Calculated properties

formula & system & functional & remark & result \\
\hline
chlorinated α-Al₂O₃(0001) surface with 5.1 terminal Cl/nm² and 5.1 bridging OH/nm² & etch step *AlCl + *OH + HF(g) → *AlCl-F + H2O(g) (HF turning OH into H2O), 1.37 nm² cell & r2SCAN+rVV10 & - & ZPE(adsorbed reactant state) − ZPE(separated reactants) 0.06 eV; zero-point contribution to ΔE_rxn from separated reactants to separated products -0.02 eV \\
clean AlN(11-20) & neutral Sn atom on Al's site, 1.07 nm² cell & HSE06-D3(BJ)//r2SCAN+rVV10 & its k-points omit Γ, so the gap may be too wide; the reference has a trapped carrier, so it depends on that one's depth & computed slab band gap with Sn in the top atomic layer 1.84 eV; energy of the highest occupied slab level, Sn in the top atomic layer, vacuum-referenced -5.53 eV; vacuum-aligned LUMO of the slab with tin in the top atomic layer -3.69 eV; computed E_gap (slab with surface states), Sn in the second atomic layer 1.19 eV; highest occupied state of the slab with Sn in the second atomic layer, with respect to vacuum -3.57 eV; E_LUMO of the slab with Sn in the second atomic layer, referenced to the vacuum level -2.38 eV \\
amorphous In-Ga-Zn-O (In:Ga:Zn = 1:2:1) & Ga atom (bonded to 4 O; 3.05 Å from the defect) at an O vacancy (charge +2; the missing O was bonded to 1 In and 2 Ga; nearest metals Ga at 2.0 Å, In at 2.4 Å, Ga at 3.0 Å, Ga at 3.1 Å and Ga at 3.2 Å) & r2SCAN & such values missed their lab check; a learned potential made the glass & C_Q(⁷¹Ga) 20.6 MHz; EFG tensor asymmetry 0.67 \\
splitting of surface-bound WO₂Cl₂ into adsorbed WOCl₂ and one oxygen adatom on the silicon-terminated (112) face of tetragonal WSi₂ precovered with 7.2 hydrogen atoms per square nanometer & 1.24 nm² cell & rev-vdW-DF2 & this method missed its lab check on clean surfaces' barriers & transition-state energy referenced to the vapour-phase reactant -1.72 eV; coverage-induced shift of the transition-state energy from its clean-surface value, both relative to the gas phase 0.13 eV \\